{"formula": "SiSiSi(ads) → Si₂(ads) + Si(ads) on the Ru(0001) surface", "xc": "r²SCAN+rVV10//rev-vdW-DF2", "remark": "the same calculation in rev-vdW-DF2 missed its lab check; an adsorbate's atoms are at most weakly bonded to each other", "barrier height from the adsorbed reactant to the transition state [eV]": 0.12}
{"formula": "Al(CH₃)I* dissociation into AlI* and CH₃* on Mo(111)", "xc": "optB88-vdW//rev-vdW-DF2", "remark": "the same calculation in rev-vdW-DF2 missed its lab check", "barrier height from the adsorbed reactant to the transition state [eV]": 0.33}